With hybrid DFT (HSE06), we obtain for Au1 Ni2 Zn1 (Pmmn, orthorhombic) a DOS near E_F (about ±0.2 eV) of 0.354 states/eV per atom.
With hybrid DFT (HSE06), we obtain for the (001) surface of Ta6Mo5Co (Immm) (13.5 Å film) a DOS near E_F (about ±0.2 eV) of 0.554 states/eV per atom.
With DFT (r2SCAN), we obtain for BaPdZnSb2 (P4/nmm) a DOS near E_F (about ±0.2 eV) of 0.299 states/eV per atom.
With DFT (r2SCAN), we obtain for Ba1 Ca4 Zn1(110) (P4/mmm, tetragonal) (d_slab = 5.4 Å) (remark: doubtful) a DOS near E_F (about ±0.2 eV) of 1.189 states/eV per atom.
Calculations on an atomically thin sheet of S2 Sn1 Te2 W1 (Cm, monoclinic) (2-layer-thick film) with r2SCAN+rVV10 yield a DOS near E_F (about ±0.2 eV) of 0.358 states/eV per atom.
Calculations on Au6 In2 Sn1(100) (C2/m, monoclinic) (d_slab = 4.3 Å) with hybrid DFT (HSE06) yield a DOS near E_F (about ±0.2 eV) of 0.295 states/eV per atom.
Calculations on Sr2GaSbP (P21/m) with r2SCAN+SOC yield a DOS near E_F (about ±0.2 eV) of 0.382 states/eV per atom.
With DFT (r2SCAN), we obtain for the (001) surface of Ti5Ru6Sb (Immm) (6.5 Å film) a DOS near E_F (about ±0.2 eV) of 0.702 states/eV per atom.
Calculations on Al2 Ga2 Mg1(100) (I4/mmm, tetragonal) (d_slab = 6.2 Å) with DFT (PBEsol) yield a DOS near E_F (about ±0.2 eV) of 0.400 states/eV per atom.
Calculations on D019 Co3Pt(0001) (d_slab = 4.1 Å) with TASK yield a DOS near E_F (about ±0.2 eV) of 0.755 states/eV per atom, a spin polarization near the Fermi level of -71.36 % and a largest atomic spin magnetic moment of 2.159 μB.
Calculations on Ag1 Au8 Pd2(100) (C2/m, monoclinic) (d_slab = 14.0 Å) with SG4 (remark: doubtful) yield a DOS near E_F (about ±0.2 eV) of 0.366 states/eV per atom.
With DFT (PBEsol), we obtain for Mo1 Pt4(110) (I4/mmm, tetragonal) (d_slab = 3.9 Å) a DOS near E_F (about ±0.2 eV) of 1.446 states/eV per atom.
With DFT (LDA), we obtain for Cu1 In1 Sn1(100) (P4/nmm, tetragonal) (d_slab = 9.0 Å) (remark: doubtful) a DOS near E_F (about ±0.2 eV) of 0.351 states/eV per atom.
With DFT (r2SCAN), we obtain for Ag1 Mg5 Sn4 (P4/mmm, tetragonal) a DOS near E_F (about ±0.2 eV) of 0.371 states/eV per atom.
Calculations on Hf5 Mn1 Rh4(110) (P4/mmm, tetragonal) (d_slab = 4.5 Å) with DFT (r2SCAN) yield a DOS near E_F (about ±0.2 eV) of 0.690 states/eV per atom, a spin polarization near the Fermi level of -10.72 % and a largest atomic spin magnetic moment of 3.484 μB.
With HSE12s, we obtain for the (100) surface of Zr3Cr2N5 (C2/m) (8.8 Å film) a DOS near E_F (about ±0.2 eV) of 0.100 states/eV per atom, a spin polarization near the Fermi level of -46.60 % and a largest atomic spin magnetic moment of 3.121 μB.
Calculations on B6 Nb2 Y1(10-10) (P6/mmm, hexagonal) (d_slab = 4.7 Å) with HISS yield a DOS near E_F (about ±0.2 eV) of 0.365 states/eV per atom.
Calculations on the (010) surface of PtSbSe (Pmn21) (10.3 Å film) with r2SCAN+D3(BJ) yield a DOS near E_F (about ±0.2 eV) of 0.678 states/eV per atom.
Calculations on C2 Ga1 Sn1 Zr4(11-20) (P-6m2, hexagonal) (d_slab = 6.6 Å) with hybrid DFT (HSE06) yield a DOS near E_F (about ±0.2 eV) of 0.526 states/eV per atom.
Calculations on the (110) surface of MnAuAg (I4mm) (7.1 Å film) with hybrid DFT (HSE06) yield a DOS near E_F (about ±0.2 eV) of 0.319 states/eV per atom, a spin polarization near the Fermi level of -2.81 % and a largest atomic spin magnetic moment of 4.602 μB.
With hybrid DFT (HSE06), we obtain for Co1 Ga1 Nb1 Rh1(110) (F-43m, cubic) (d_slab = 4.3 Å) a DOS near E_F (about ±0.2 eV) of 0.299 states/eV per atom, a spin polarization near the Fermi level of 10.25 % and a largest atomic spin magnetic moment of 1.602 μB.
With r2SCAN+SOC, we obtain for Cu1 Hf1 Zn1(10-10) (P-62m, hexagonal) (d_slab = 5.8 Å) a DOS near E_F (about ±0.2 eV) of 0.952 states/eV per atom.
With DFT (PBEsol), we obtain for a (10-11)-oriented film of Bi1 F6 Fr2 (≈8-Å-thick layer with the outermost F substituted by Br, indices in the ordered crystal's lattice basis) a DOS near E_F (about ±0.2 eV) of 0.223 states/eV per atom.
With DFT (r2SCAN), we obtain for Ni7 Rh3(110) (C2/m, monoclinic) (d_slab = 13.8 Å) a DOS near E_F (about ±0.2 eV) of 1.033 states/eV per atom, a spin polarization near the Fermi level of -67.46 % and a largest atomic spin magnetic moment of 1.123 μB.
Calculations on In1 Ti8 (I4/mmm, tetragonal) with SG4 yield a DOS near E_F (about ±0.2 eV) of 1.244 states/eV per atom.
With hybrid DFT (HSE06), we obtain for Fe5 Ga1(100) (C2/m, monoclinic) (d_slab = 6.9 Å) a DOS near E_F (about ±0.2 eV) of 0.345 states/eV per atom, a spin polarization near the Fermi level of -22.26 % and a largest atomic spin magnetic moment of 3.140 μB.
With DFT (PBEsol), we obtain for the (110) surface of RhZn (Pm-3m) (18.9 Å film) (remark: doubtful: the k-mesh, or the interpolation on it, may be too coarse) a DOS near E_F (about ±0.2 eV) of 0.843 states/eV per atom.
With DFT (PBEsol), we obtain for Bi7 La3(010) (Cmmm, orthorhombic) (d_slab = 13.1 Å) a DOS near E_F (about ±0.2 eV) of 0.527 states/eV per atom.
Calculations on Ca1 Ir1 Sn1(100) (P4/nmm, tetragonal) (d_slab = 4.4 Å) with DFT (LDA) yield a DOS near E_F (about ±0.2 eV) of 0.877 states/eV per atom.
Calculations on Ga2 Si2 Sr1(11-20) (P-3m1, trigonal) (d_slab = 8.4 Å) with DFT (PBEsol) yield a DOS near E_F (about ±0.2 eV) of 0.171 states/eV per atom.
Calculations on Cs1 F2(001) (I4/mmm, tetragonal) (d_slab = 17.8 Å) with DFT (LDA) yield a DOS near E_F (about ±0.2 eV) of 0.499 states/eV per atom.
Calculations on the (001) surface of NbCoSi (P4/nmm) (18.5 Å film) with DFT (PBEsol) yield a DOS near E_F (about ±0.2 eV) of 0.500 states/eV per atom.